With rev-vdW-DF2, we obtain for ordered MoSe<sub>0.5</sub>Te<sub>1.5</sub> (space group P-6m2, hexagonal) (-1% (0001) biaxial strain) a strain normal to the (0001) plane of 0.479 %.